Computed values

We ran PBE0-D3(BJ) on the gas-phase reaction CHCCHCCHCHO → CHCCCCHCHO + H (remark: not checked against measurements) and found that its reaction enthalpy at 298 K is 317.1 kJ/mol and its reaction entropy at 298 K and 1 bar is 112 J/(mol K).